Simulation summary

| Compound | Space group | Method | Result |
|---|---|---|---|
| iron phosphate (FePO4) | Pbca | r2SCAN+U | average Bader volume per Fe atom 9.8 Å3; average Bader volume per P atom 2.8 Å3; average Bader volume per O atom 18.2 Å3 |
| YVSeS3 | P-1 | r2SCAN+rVV10 | Pugh ratio (K/G) 1.90; longitudinal sound velocity vL 3.16 km s⁻¹; sound velocity vT (shear mode) 1.76 km s⁻¹; Debye sound velocity vD 1.96 km s⁻¹; characteristic Debye temperature Θ 199 K; minimum lattice thermal conductivity 0.43 W m-1 K-1 |
| YbBPO5 | P3221 | r²SCAN | m*_DOS (electrons) 0.47 m₀; Nc at 300 K 8.1e+18 cm^-3; ΔE to next CB 1.88 eV; energy separation between the two highest valence bands 0.00 eV |
| Ca6Si2O | Fm-3m | r²SCAN | energy above the hull (EAH) 89 meV per atom; cohesion energy 3.74 eV per atom; mass density 2.39 g/cm³ |